Task: estimate the DFT-r2SCAN result for BaTaN$_{2}$ (space group P4/nmm).
Answer: site magnetic moment (max.) 0.09 μB and absolute value of the spin polarization at E$_{F}$ 0.0 %